Computed values

Task: estimate the BLYP result for a neutral H interstitial defect in Ti-Ni-Al compound Ti2NiAl in P4/mmm (32-atom cell).
Answer: electronic DOS in a window of about ±0.4 eV centered on the Fermi energy 1.036 states/eV per atom

Q: What does DFT-PBEsol give for neutral antisite Ga on the Ti sublattice in Ti-Zn-Ga compound TiZnGa in P-6m2 (36-atom cell)?
A: The electronic DOS in a window of about ±0.4 eV centered on the Fermi energy is 0.480 states/eV per atom.

Task: estimate the DFT-r2SCAN result for Ba3HfZrO7 (barium hafnium zirconium oxide) in Cmcm.
Answer: formation energy from the elements -3.6 eV atom⁻¹

Q: What does WC give for LiAgSO4 in I-4 (remark: doubtful)?
A: The harmonic average of the effective mass of holes over crystal directions is 7.168 m₀.

Task: estimate the r2SCAN+D3(BJ) result for a (100) slab of La-Ir compound La3Ir in Pnma (11.0 Å film).
Answer: electronic DOS in a window of about ±0.2 eV centered on the Fermi energy 1.252 states/eV per atom

Q: What does DFT-HSE06 give for Cd3Zn2SeTe4 in Imm2?
A: The calculated min. direct gap is 1.535 eV.

Q: What does DFT-PBEsol give for a neutral P vacancy (site 6 of 6) in InAl3B2P6 in P3m1 (36-atom cell, from the pure elements)?
A: The formation enthalpy is 0.4 eV.

Q: What does DFT-r2SCAN give for AgLaCdF6 in P-6?
A: The me* is 0.50 m₀.

Task: estimate the DFT-HSE06 result for a (110) film of TiTa2Ru4Al (about 9 Å thick, with Ir for the outermost Al).
Answer: E_vac − EF 4.8 eV

Q: What does DFT-r2SCAN give for a (110) slab of GaAlSb2 (gallium aluminum antimonide) in I-42d (4.3 Å film)?
A: The electron affinity χ is 3.7 eV.

Q: What does DFT-r2SCAN give for a Cl-for-Se substitution (next to 4 Ca and 2 Y) in Ca4YSe5 (calcium yttrium selenide) in I4/m (1 in 15)?
A: The electronic DOS in a window of about ±0.4 eV centered on the Fermi energy is 0.281 states/eV per atom.

Task: estimate the optB88-vdW result for a neutral Al-site vacancy (site 1 of 2) in InGa5Al2Sb8 (indium gallium aluminum antimonide) in P1 (32-atom cell).
Answer: calculated electronic gap between occupied and empty levels 0.000 eV

Q: What does SG4 give for AgNbSe3 (silver niobium selenide) in Cmcm?
A: The electronic DOS in a window of about ±0.4 eV centered on the Fermi energy is 0.180 states/eV per atom.

Task: estimate the DFT-HSE06 result for a (001) slab of InHBr in C2/m (13.4 Å film).
Answer: electron affinity χ 2.6 eV

Q: What does BLYP give for the (001) surface of Sr8Ca in I4/mmm (8.8 Å film)?
A: The E_vac − EF is 0.6 eV.

Q: What does HSE12s give for a neutral N-site vacancy (site 1 of 5) in Ga6Al2N5As3 in P1 (32-atom cell)?
A: The electronic DOS in a window of about ±0.4 eV centered on the Fermi energy is 0.083 states/eV per atom.